Computed values

r²SCAN+rVV10 predicts that a supported Ta_5 cluster on a single layer of MoSe2 (lowest-energy structure lying parallel to the surface) (remark: the flat form isn't level) has a r_min(Ta-Ta) within the cluster of 2.50 Å, a nearest-neighbor distance to a surface Se atom of 2.49 Å, a Bader charge transfer from the cluster to the support (positive when the cluster loses electrons) of 2.12 e, a cluster-projected net spin moment, Hirshfeld scheme of 1.8 μB and an E_adh (vs. isolated cluster at its as-adsorbed geometry, positive if bound) of 6.03 eV.